Crystal  Symmetry  Method  Result
ZrGeMoO6  #102  r2SCAN+U  conduction-band density-of-states effective mass 14 m₀; effective DOS Nc (T = 300 K) 1.3e+21 cm⁻³; gap to the next-higher conduction band in the same spin channel 0.00 eV; hole effective mass mp* 10 m₀; hole DOS mass mdh 16 m₀; valence-band effective DOS at room temperature 1.6e+21 cm⁻³
Fe3V2WP6O24  #146  r2SCAN+U  conduction-band density-of-states effective mass 15 m₀; effective DOS Nc (T = 300 K) 1.5e+21 cm⁻³; gap to the next-higher conduction band in the same spin channel 0.00 eV; energy distance to the bottom of the conduction band of opposite spin 0.19 eV; hole DOS mass mdh 20 m₀; valence-band effective DOS at room temperature 2.2e+21 cm⁻³
ZrLi2TeO6  #146  r2SCAN  conduction-band density-of-states effective mass 1.7 m₀; effective DOS Nc (T = 300 K) 5.5e+19 cm⁻³; CB1–CB2 separation 2.09 eV; hole effective mass mp* 3.6 m₀; hole DOS mass mdh 12 m₀; valence-band effective DOS at room temperature 1.1e+21 cm⁻³
C2H5NaO6P2Zn  #14  r2SCAN+rVV10  conduction-band density-of-states effective mass 0.71 m₀; effective DOS Nc (T = 300 K) 1.5e+19 cm⁻³; CB1–CB2 separation 0.18 eV; hole effective mass mp* 3.7 m₀; hole DOS mass mdh 3.8 m₀; valence-band effective DOS at room temperature 1.9e+20 cm⁻³
Cs3ZnCl5  I4/mcm  r2SCAN+rVV10  conduction-band density-of-states effective mass 0.45 m₀; effective DOS Nc (T = 300 K) 7.5e+18 cm⁻³; CB1–CB2 separation 1.03 eV; hole effective mass mp* 3.8 m₀; hole DOS mass mdh 13 m₀; valence-band effective DOS at room temperature 1.1e+21 cm⁻³
RbKBe2Cl6  C2/c  r2SCAN+rVV10  conduction-band density-of-states effective mass 0.48 m₀; effective DOS Nc (T = 300 K) 8.3e+18 cm⁻³; CB1–CB2 separation 0.44 eV; hole effective mass mp* 4.5 m₀; hole DOS mass mdh 7.6 m₀; valence-band effective DOS at room temperature 5.2e+20 cm⁻³
MgBa3Sb2O9  #164  r2SCAN  conduction-band density-of-states effective mass 0.27 m₀; effective DOS Nc (T = 300 K) 3.5e+18 cm⁻³; CB1–CB2 separation 4.07 eV; hole effective mass mp* 2.1 m₀; hole DOS mass mdh 5.7 m₀; valence-band effective DOS at room temperature 3.4e+20 cm⁻³
UMg2Li3Se6  #12  r2SCAN  conduction-band density-of-states effective mass 8.5 m₀; effective DOS Nc (T = 300 K) 6.2e+20 cm⁻³; gap to the next-higher conduction band in the same spin channel 0.00 eV; hole DOS mass mdh 24 m₀; valence-band effective DOS at room temperature 3e+21 cm⁻³; energy separation to the next valence band of the same spin 0.05 eV